{"formula": "surface decomposition of PH₃* to PH₂* + H* on the Al termination of RuAl(100)", "xc": "RPBE//rev-vdW-DF2", "remark": "further bonds break past the saddle", "ETS − EIS, with the adsorbed reactant as initial state [eV]": 0.57, "apparent activation barrier, referenced to the gas-phase reactant [eV]": 0.43}
{"formula": "bare W(100) slab", "case": "one impact of a neutral 15 eV He atom, incident along the normal, on a line that passes 1.36 Å from W at the top and 1.23 Å from W 1.5 Å below the top, slab at 0 K, depths below the host's highest atom, negative above it", "xc": "r²SCAN molecular dynamics", "remark": "one trajectory, not a mean", "depth of the incident particle at 16.3 fs [Å]": 0.57, "depth of the incident particle at 17.7 fs [Å]": 0.75, "depth of the incident particle at 27.6 fs [Å]": 0.53, "depth of the incident particle at 36.8 fs [Å]": -0.95, "depth of the incident particle at 42.1 fs [Å]": -2.01, "depth of the incident particle at 49.8 fs [Å]": -3.61}
{"formula": "bare Ru(0001) against ZrO₂(1̄11) (monoclinic, hydroxylated, 4.5 bridging OH per nm²)", "case": "initial uptake of bis(ethylcyclopentadienyl)ruthenium after the inhibitor butylphosphonic acid (100 Pa; a layer with a one-molecule gap in each cell wherever it stays), precursor at 10 Pa", "xc": "transition-state theory on r²SCAN+rVV10 (no better than guessing on published processes)", "remark": "this method missed its lab check on sticking probabilities; first steps on ideal surfaces, not a film's selectivity; this approach missed its lab check on selectivity; uptake on Ru(0001) is rough; uptake on ZrO2 is rough", "log10 of the ratio of the uptake rate on Ru(0001) to that on ZrO₂ at 150 °C": 10.5, "log10 of the ratio of the uptake rate on Ru(0001) to that on ZrO₂ at 250 °C": 8.5}
{"formula": "gas-phase reaction Al(CH3CH(CH3)O)(CH3)2 → AlH(CH3)2 + CH3C(CH3)O", "xc": "PBE0-D3(BJ)", "absolute value of the TS imaginary frequency [cm-1]": 183, "transition-state C–H bond length for the bond being broken [Å]": 2.182, "transition-state Al–O bond length for the bond being broken [Å]": 1.966, "Al-H bond length in the transition state (forming bond) [Å]": 1.652}
{"formula": "Si(110) surface with all other sites capped by H", "case": "band of the Si-H stretch of SiH bonded to three Si (2 modes per cell) at the reacting site before the step SiH3* → SiH* + H2(g) (at two bonded surface atoms (Ge-SiH3 and Ge-H)), 1.3 nm² cell", "xc": "r²SCAN+rVV10", "remark": "not checked against measurements; this method's intensities are noisy on Si and Ge, and weak ones by twofold or more", "IR band intensity per simulation cell (electric field along the surface normal) [km/mol]": 15}
{"formula": "a-Al₂O₃ with a surface OH coverage of 7.2 per nm²", "case": "reaction O-H* + MoCp2H2 → O-MoH2(C5H5)* + CpH (MoCp2H2 = bis(cyclopentadienyl)dihydridomolybdenum) at a full inhibitor layer of (dimethylamino)trimethylsilane (bound by SiMe3(NMe2) + H* → SiC3H9* + C2H7N; 2.7 per nm²), less one molecule per cell,, 1.11 nm² cell, gas at 10 Pa", "xc": "transition-state theory on rev-vdW-DF2//r²SCAN+rVV10", "remark": "not checked against measurements; one patch of a glass that a learned potential made; the slab has a lower form; with estimated vibrations", "Arrhenius activation energy of the surface reaction starting from the adsorbed state at 250 °C [eV]": 2.12, "log10(k/s⁻¹) from the adsorbed state at 250 °C": -8.2, "log10 kr (reverse reaction, kr in s⁻¹) at 250 °C": 6.1, "log10 of the reactive uptake coefficient at 250 °C": -18.8}
{"formula": "a-SiO₂ with a surface OH coverage of 4.1 per nm²", "case": "reaction MoF6 → MoF5* + F* at a full inhibitor layer of acetic acid (bound by AcOH + OH* → C2H3O2* + H2O; 3.4 per nm²), 1.45 nm² cell", "xc": "rev-vdW-DF2//r²SCAN+rVV10", "remark": "not checked against measurements; an unconfirmed saddle; one patch of a glass that a learned potential made; the slab has a lower form", "transition-state energy referenced to the reactants at infinite separation [eV]": 1.16, "ETS − EIS, with the adsorbed state as initial state (IS) [eV]": 1.41}
{"formula": "surface reaction H₂O(a) → OH(a) + H(a) on the Si termination of CoSi₂(111) in the presence of 16.1 preadsorbed Si atoms per nm²", "case": "1.12 nm² cell", "xc": "RPBE//rev-vdW-DF2", "ETS − EIS, with the adsorbed reactant as initial state [eV]": 0.49, "reverse Ea relative to isolated adsorbed products [eV]": 1.60, "apparent activation barrier, referenced to the gas-phase reactant [eV]": 0.54}
{"formula": "wurtzite MgO with 8 Be for Mg in 16 formula units", "case": "lowest arrangement found, stress-free", "xc": "HSE06 on r²SCAN+rVV10 geometries", "remark": "not checked against measurements; the rock-salt cell is probably only metastable; the rock-salt cell is far from its ideal form; the wurtzite cell's phonons weren't tested", "energy relative to the rock-salt phase [meV per formula unit]": -247.8}
{"formula": "gas-phase dissociative electron attachment e⁻ + GaMe(SMe) → Ga(SMe) + CH3⁻", "xc": "PBE0-D3(BJ)//ωB97X-D3(BJ)", "remark": "not checked against measurements", "Eth (thermochemical, 0 K) [eV]": 1.31}
{"formula": "non-polar orthorhombic (Pbcn) HfO2 with Y on 6.25% of the cation sites, compensating vacancies on 1.56% of the O sites and uncompensated vacancies on 1.56% of the O sites", "case": "stress-free, one quasi-random Hf30Y2O62 cell", "xc": "DFT-PBEsol", "remark": "not checked against measurements; an electronic state is unsure", "energy referenced to the polar Pca21 structure [meV per formula unit]": 85.7}
{"formula": "C", "sg": "Fd3̄m, cubic", "case": "Ag on a lattice site (Ag_C), neutral, 3 unpaired electrons", "xc": "PBEsol (partly with r²SCAN force constants) + T-matrix and Boltzmann transport", "remark": "the same calculation in r2SCAN missed its lab check; leaves out scattering by the defect's spin or reorientation; from a small supercell, whose images affect the defect strongly", "critical defect density nc for a 10% loss of lattice thermal conductivity (LTC) at 300 K [cm^-3]": 1.5e+18, "critical defect density nc for a 50% loss of lattice thermal conductivity (LTC) at 300 K [cm^-3]": 2.1e+19}
{"formula": "bimolecular oxidative-addition reaction between MoCl₄(g) and SiH₄(g) producing MoH(SiH₃)Cl₄(g)", "xc": "r²SCAN-D4//ωB97X-D3(BJ)", "remark": "the same calculation in ωB97M-V missed its lab check on activation energies; part of the path wasn't followed, so the barrier may be higher", "298 K enthalpy of the transition structure on the singlet PES relative to infinitely separated reactants [kJ mol⁻¹]": 117.5}
{"formula": "pristine TiN(100)", "case": "reaction Ru(EtCp)2 → C14H17Ru* + H* (by C-H scission, on the surface's metal atoms; Ru(EtCp)2 = bis(ethylcyclopentadienyl)ruthenium) at a full inhibitor layer of 1,3-dimethylimidazol-2-ylidene (bound by IMe → C5H7N2* + ½ H2; 3.4 per nm²), less one molecule per cell,, 1.78 nm² cell, gas at 10 Pa", "xc": "transition-state theory on r²SCAN+rVV10", "remark": "not checked against measurements; a higher saddle may lie on the way; an unconfirmed saddle; with estimated vibrations", "Arrhenius activation energy of the surface reaction starting from the adsorbed state at 250 °C [eV]": 1.76, "log10 of the pre-exponential factor for the reaction from the adsorbed state in s⁻¹ at 250 °C": 13.5, "log10(k/s⁻¹) from the adsorbed state at 250 °C": -3.4, "log10 of the reactive uptake coefficient at 250 °C": -13.4}
{"formula": "a 5-layer stack of WSe2 in AbA BcB AbA BcB CaC stacking", "case": "sites lettered from the bottom, anions in capitals", "xc": "HSE06-D3(BJ) on r²SCAN+rVV10 geometries", "remark": "not checked against measurements", "Δφ (electrostatic potential in vacuum, above minus below) [mV]": -90.7, "vertical 2D polarization (up is positive) [pC/m]": -0.803}
{"formula": "wz-CoO(0001) with 5.7 bridging OH nm⁻², as a model of the native oxide on cobalt", "case": "reaction MoCl5 → MoCl4* + Cl*, 1.40 nm² cell", "xc": "HSE06-D3(BJ)//r²SCAN+rVV10", "remark": "r2SCAN+rVV10 missed its lab check on barriers; a higher saddle may lie on the way; a lower path may exist; other bonds change too", "transition-state energy referenced to the reactants at infinite separation [eV]": -4.23}
{"formula": "CH3CH2CH2 adsorbed on Al/Ni-terminated NiAl(110)", "xc": "rev-vdW-DF2", "minimum bond length from adsorbed-species carbon to surface aluminum [Å]": 2.09, "minimum bond length from adsorbed-species carbon to surface nickel [Å]": 2.36, "d_max(C-C) within the adsorbate [Å]": 1.54}
{"formula": "S substituting for Mo at the (103)[010] symmetric tilt grain boundary in C11b MoSi2", "case": "one solute atom per 0.99 nm²", "xc": "DFT-PBEsol", "remark": "not checked against measurements", "impurity segregation energy at the most favourable site with respect to a substitutional lattice site in bulk MoSi₂ (negative = exothermic) [eV]": -1.09}
{"formula": "SiCl₂(ads) on PtSi(011) (b < a < c setting) with outermost Si layer", "xc": "detailed balance with unit sticking on optB88-vdW//rev-vdW-DF2", "remark": "the same calculation in rev-vdW-DF2 missed its lab check on binding energies", "log10 of the thermal desorption rate constant k_des in s⁻¹ at 200 °C": -4.5, "log10 of the thermal desorption rate constant k_des in s⁻¹ at 300 °C": -0.7, "log10 of the thermal desorption rate constant k_des in s⁻¹ at 400 °C": 1.8}
{"formula": "Zn/O co-substituted wurtzite Al₀.₆₇Sc₀.₃₃N (8.33% of cation sites Zn, 8.33% of anion sites O)", "case": "stress-free, one quasi-random Al28Sc16Zn4N44O4 cell, single domain", "xc": "r²SCAN+rVV10", "clamped-ion term e33^(0) [C/m²]": -0.45, "internal-strain part of the piezoelectric stress constant e33 [C/m²]": 3.41, "clamped-ion elastic constant C33 [GPa]": 346}
{"formula": "previously adsorbate-free (110) face of InP loaded with 8.2 HF per square nanometer", "case": "reaction HF(g) → HF(surface, split or whole), 1.47 nm² cell", "xc": "r²SCAN+rVV10", "remark": "this method missed its lab check on metals; a rebuilt layer, which a real surface needn't reach", "mean energy of reaction for building up this coverage from zero [eV]": -1.03, "incremental reaction energy, averaged from 6.1 per nm² up to this coverage [eV]": -0.88}
{"formula": "interstitial C at the asymmetric 104° grain boundary (2 -3 5)/(-1 0 -1) in MnP-type NiSi", "case": "site ranked 104 of 147 from the most stable by a learned potential, 0.79 solute atoms per nm²", "xc": "RPBE", "remark": "not checked against measurements; may depend on the cell's size", "segregation energy ΔE_seg from the energetically preferred site in bulk NiSi (negative = attractive) [eV]": 0.04}
{"formula": "Co-doped monoclinic ZrO₂ (P21/c) with Co on 6.25% of cation sites and charge-compensating vacancies on 3.12% of O sites", "case": "stress-free, one quasi-random Zr30Co2O62 cell", "xc": "r²SCAN+rVV10", "effective coordination number of Co": 5.5, "mean bond length at Co sites [Å]": 2.113, "effective coordination number of Zr": 6.6, "mean bond length at Zr sites [Å]": 2.134, "effective coordination number of O": 3.4, "mean bond length at O sites [Å]": 2.135}
{"formula": "AP-stacked MoS₂/WS₂ vdW heterobilayer (bottom → top, AbA CbC)", "case": "sites lettered from the bottom, anions in capitals, strained to a common lattice, in an applied vertical field D/ε0, positive upward, atoms held fixed, steps are vacuum above minus below, without the applied field's own drop", "xc": "rev-vdW-DF2", "remark": "not checked against measurements", "ΔV at D/ε0 = 2 V/nm [mV]": 2116.4}